At the rev-vdW-DF2 level, an ultrathin sheet of niobium trisulphide-I (layer count 2) shows an electron affinity (EA) of 4.79 eV.